Simulation summary

rVV10 run on lithium zirconium chloride (R-3) (remark: without LO-TO splitting) finished: maximum zone-center phonon frequency (no LO-TO splitting) = 335 cm-1
DFT-PBEsol run on SrMg2CuGa (I4mm), on the lattice of SrMg2AuGa finished: basal-plane resistivity due to electron-phonon scattering at 300 K = 16.98 micro-ohm cm, ρph(300 K) along c = 13.46 micro-ohm cm, electron-phonon interaction constant lambda = 0.435, mean free path of electrons at 300 K = 7.206 nm
WC run on Cr3Ge (Pm-3n), -4.5% biaxial strain in the (111) plane, other dimensions held finished: N(E) within ~0.2 eV of EF = 0.676 states/eV per atom
r²SCAN+D3(BJ)-ATM run on magnesium metastannate (Pnma) (remark: without LO-TO splitting) finished: maximum zone-center phonon frequency (no LO-TO splitting) = 726 cm-1
DFT-PBEsol run on Pd7Li (Fm-3m) (remark: without LO-TO splitting) finished: maximum zone-center phonon frequency (no LO-TO splitting) = 346 cm-1
DFT-r2SCAN run on B3As2Sb (Imm2), +2.4% biaxial strain in the (010) plane finished: atomic volume = 15.7 A^3/atom
DFT-r2SCAN run on MnNiP4 (P2/m) finished: mean Ni-site bond distance (CN = 6) = 2.291 Å
DFT-PBEsol run on HfSn2GeO8 (Imm2) finished: lowest Γ-point phonon frequency excluding acoustic modes (imaginary reported as negative) = 58.39 cm-1, mean clamped-ion dielectric constant = 4.691, isotropic average of the lattice thermal conductivity tensor at 300 K = 15.80 W/(m K), direction-averaged lattice contribution to the thermal conductivity at 300 K with every element isotopically pure = 16.11 W/(m K), orientationally averaged refractive index in the long-wavelength limit = 2.166
PET-OMat-S (machine-learned potential) run on ordered ZnS0.6Te0.4 (C2) finished: atomic volume = 23.6 A^3/atom
r²SCAN+rVV10+SOC run on Sr2RhZn (R3m) finished: atomic volume = 31.9 A^3/atom
DFT-HSE06 run on VCo2Zn (P4/mmm) (remark: without LO-TO splitting) finished: maximum zone-center phonon frequency (no LO-TO splitting) = 284 cm-1
GFN1-xTB (tight binding) run on GeSi5 (I-4m2), -1% uniaxial strain along [110] finished: atomic volume = 22.3 A^3/atom
r²SCAN+SOC run on TaNbN2 (Pmm2) finished: atomic volume = 10.8 A^3/atom
v2-sregTM run on Ba2GeSe4 (P21/m) finished: calculated band gap = 1.77 eV
WC run on VB2 (R-3m), -1.6% uniaxial strain along [0001] finished: N(E) within ~0.2 eV of EF = 0.194 states/eV per atom
DFT-PBEsol run on Mg2TeSe (P4/mmm), 1 + 1 superlattice finished: atomic volume = 23.1 A^3/atom